With r2SCAN meta-GGA, we obtain for In6AsSb5 [Cm] a lattice parameter a of 19.93 angstrom, a unit-cell edge length b of 4.591 angstrom, a lattice parameter c of 9.187 angstrom, a D_calc of 5.573 g/cm³, an average nearest-neighbor distance of 2.775 angstrom and a β angle of the conventional unit cell of 103.3 degrees.